HSE06 on r2SCAN geometries predicts that an O atom (bonded to 1 In, 1 Ga and 1 Zn; to 1 In, 1 Ga and 2 Zn without the defect; 2.51 Å from the defect) at an O vacancy (charge 0; the missing O was bonded to 3 In and 1 Ga; nearest metals In at 1.5 Å, In at 2.1 Å, Ga at 2.5 Å, In at 2.8 Å and Ga at 3.5 Å) in amorphous InGaZnO4 (a-InGaZnO4) (remark: such values missed their lab check; a learned potential made the glass) has a ¹⁷O C_Q of 5.80 MHz.